Simulation summary

r2SCAN+rVV10 gives tetragonal (P42/nmc) Hf0.5Zr0.5O2 with P on 12.5% of the cation sites and compensating vacancies on 3.12% of the cation sites (stress-free, one quasi-random Zr14Hf13P4O64 cell) (remark: the tetragonal cell is distorted, and is tetragonal only on average) an effective coordination number of P of 4.0, a mean bond length of P of 1.557 Å, an effective coordination number of Hf of 6.0, a mean bond length of Hf of 2.110 Å, an effective coordination number of Zr of 6.2 and a mean bond length of Zr of 2.122 Å.